{"formula": "amorphous SiO2 surface bearing 4.1 OH per square nanometer", "case": "etch step (*O)3SiF + HCOOH(g) → (*O)2SiF(OCHO) + *OH (HCOOH breaking the Si-O back bond), at the silicon atom that originally has one 1.59 Å Si-F bond and 1.60, 1.61 and 1.63 Å Si-O bonds, losing the 1.63 Å bond, 1.45 nm² per cell", "xc": "r2SCAN+rVV10", "remark": "one patch of a glass that a learned potential made; one site of one small amorphous model; the reference surface relaxed to a lower form; the surface is metastable, as it has a lower form", "change Δp in the outward component of the cell's electric dipole moment from the starting surface to the final state with products adsorbed [e Å]": 0.11}
{"formula": "(2×1)-reconstructed Si(001) slab with the remaining surface sites capped by H atoms", "case": "reaction Ga(C2H5)2* → GaH(C2H5)* + C2H4(g) (β-hydride elimination; the group's β H atom goes to the Ga atom that bore the alkyl) at the two atoms of one dimer (Si-Ga(C2H5)2 and Si-H), 2.36 nm² supercell", "xc": "r2SCAN+rVV10", "remark": "the saddle covers only part of the step", "change in the supercell dipole moment along the outward surface normal from the pre-reaction surface to the TS [e Å]": 0.06, "transition-state Hirshfeld charge of the reacting gallium atom [e]": 0.23, "transition-state Hirshfeld charge of the reacting hydrogen atom [e]": -0.07}